heavily chlorine-doped GaN (P63mc, 2.78% of the nitrogen replaced, 1.2×10²¹ dopant atoms/cm³), periodic array of neutral dopants, at the undoped r2SCAN lattice, no spin-orbit coupling; LAK on r2SCAN geometries (remark: not checked against measurements); rigid-band EF − E_CBM of the pure host at equal electron concentration: 1.765 eV; g(EF) of the undoped host in the rigid-band model at equal electron concentration: 3.3e+21 per eV per cm³
wurtzite CdSe (P63mc) with Br on 1.39% of the Se sites (2.4×10²⁰ cm⁻³), periodic array of neutral dopants, at the undoped r2SCAN+rVV10 lattice, no spin-orbit coupling; LAK on r2SCAN geometries (remark: not checked against measurements); Fermi level position above the CBM: 0.732 eV